Calculated properties

formula	space group	system	theory	energy of cleavage [J m-2]
Hf2TiS4Se2	C2/m	2D sheet, layer number N = 1	SevenNet-0+D3(BJ) (machine-learned potential)	0.46
TaPtS2Se2	Cm	2D sheet, 4 ML	r2SCAN+D3(BJ)	0.47
TeAsCl	P63mc	2D sheet, 3 ML	PET-OMat-S+D3(BJ) (machine-learned potential)	0.46
Lu2SnCl2	P-3m1	2D sheet, layer number N = 1	LDA	0.12
Sn2PtS6	C2/m	2D sheet, 2 ML	r2SCAN+D3(BJ)+SOC	0.33
WMoS3Se	Pmn21	2D sheet, layer number N = 1	r2SCAN+D3(BJ)	0.46
arsenious oxide	C2	2D sheet, 4 ML	rVV10	0.29
SrH2S2	P-3m1	2D sheet, 2 ML	PET-OMat-S+D3(BJ) (machine-learned potential)	0.33
W2S3Se	Pc	2D sheet, 2 ML	HSE06+D3	0.38
Ga2SeS	Pm	2D sheet, 2 ML	rVV10	0.32
SrThBr6	Pmma	sheet, 2 layers	rVV10	0.29
cobaltic chloride	C2/m	2D sheet, layer number N = 1	r2SCAN+rVV10	0.24